{"compound": "tetragonal TaP (tantalum monophosphide)", "space_group": "I4_1md, No. 109", "system": "suspended (001)-oriented film, 2.85 nm in thickness,, 20 atomic layers, unlike faces with the top one Ta-terminated", "method": "r2SCAN", "remark": "not checked against measurements; magnetic here, unlike the bulk, perhaps spuriously", "energy ΔE above the bulk crystalline phase (T = 0 K) [eV atom⁻¹]": 0.178, "effective surface energy γ_eff at 0 K (excess energy per nominal area) [J m-2]": 2.58}
{"compound": "cubic HfN (hafnium mononitride)", "space_group": "Fm-3m, No. 225", "system": "unsupported Ø 0.6 nm nanowire with [110] axial orientation, made, 8 atoms per repeat, as Hf4N4", "method": "r2SCAN", "remark": "not checked against measurements; magnetic here, unlike the bulk, perhaps spuriously", "energy ΔE above the bulk crystalline phase (T = 0 K) [eV atom⁻¹]": 1.219, "effective surface energy γ_eff at 0 K (excess energy per nominal area) [J m-2]": 2.58}
{"compound": "cubic TaC (tantalum monocarbide)", "space_group": "Fm-3m, No. 225", "system": "suspended (110)-oriented film, 0.47 nm in thickness,, 3 atomic layers", "method": "RPBE on rescaled r2SCAN geometries", "remark": "not checked against measurements", "energy ΔE above the bulk crystalline phase (T = 0 K) [eV atom⁻¹]": 0.933, "effective surface energy γ_eff at 0 K (excess energy per nominal area) [J m-2]": 3.13}
{"compound": "Al2Sc", "space_group": "Fd-3m", "system": "free-standing 1.19 nm diameter [110] nanowire, 33 atoms per repeat, as Al22Sc11", "method": "PBEsol on rescaled r2SCAN geometries", "remark": "not checked against measurements", "energy ΔE above the bulk crystalline phase (T = 0 K) [eV atom⁻¹]": 0.613, "effective surface energy γ_eff at 0 K (excess energy per nominal area) [J m-2]": 1.64}
{"compound": "orthorhombic Ni2Si (dinickel silicide)", "space_group": "Pnma, No. 62", "system": "unsupported Ø 0.81 nm nanowire with [100] axial orientation, made, 24 atoms per repeat, as Ni16Si8", "method": "RPBE on rescaled r2SCAN geometries", "remark": "not checked against measurements; partly reconstructed from the ideal cut", "energy ΔE above the bulk crystalline phase (T = 0 K) [eV atom⁻¹]": 0.638, "effective surface energy γ_eff at 0 K (excess energy per nominal area) [J m-2]": 1.87}
{"compound": "cubic OsAl", "space_group": "Pm-3m, No. 221", "system": "unsupported Ø 0.45 nm nanowire with [111] axial orientation, made, 6 atoms per repeat, as Al3Os3", "method": "PBEsol on rescaled r2SCAN geometries", "remark": "not checked against measurements", "energy ΔE above the bulk crystalline phase (T = 0 K) [eV atom⁻¹]": 2.051, "effective surface energy γ_eff at 0 K (excess energy per nominal area) [J m-2]": 2.72}
{"compound": "Mo", "space_group": "Im-3m", "system": "free-standing 0.42 nm diameter [110] nanowire, 4 atoms per repeat", "method": "r2SCAN", "remark": "not checked against measurements", "energy ΔE above the bulk crystalline phase (T = 0 K) [eV atom⁻¹]": 2.836, "effective surface energy γ_eff at 0 K (excess energy per nominal area) [J m-2]": 3.06}
{"compound": "tetragonal Al3Hf", "space_group": "I4/mmm, No. 139", "system": "suspended (112)-oriented film, 3.05 nm in thickness,, D022 structure, 13 atomic layers", "method": "r2SCAN", "remark": "not checked against measurements", "energy ΔE above the bulk crystalline phase (T = 0 K) [eV atom⁻¹]": 0.114, "effective surface energy γ_eff at 0 K (excess energy per nominal area) [J m-2]": 1.64}